Simulation summary

| Formula | Symmetry | Method | Remark | Computed bandgap energy [eV] | expt. |
|---|---|---|---|---|---|
| Ir2Si | Pnma | HSE | - | 0.00 | - |
| rhombohedral Br6CsInK2 | R3 | r2SCAN+rVV10 | - | 3.39 | - |
| tetragonal CrCuFeSe4 | P4122 | r²SCAN | - | 0.00 | - |
| tetragonal CCl13Cs4Sc6 | I41/amd | HSE | - | 0.31 | - |
| Hf3Zr2Ge4 | P21/c | r²SCAN | - | 0.00 | - |
| La3In2Sn | P-3m1 | r²SCAN | - | 0.00 | - |
| tetragonal NdTe2 | P4/nmm | HSE | 4f levels left out | 0.00 | band gap 0.48 eV |
| trigonal F9Li2PdRb3 | P-3m1 | HSE | - | 3.81 | - |
| monoclinic Ag2S6UY2 | C2/m | HSE | - | 2.42 | - |
| Na3Sc3IrO8 | R-3m | HSE | - | 1.26 | - |
| orthorhombic Ga2Ge3Sr3 | Cmcm | HSE | - | 0.00 | - |
| orthorhombic PdSr2Zn3 | Pmm2 | r²SCAN | - | 0.00 | - |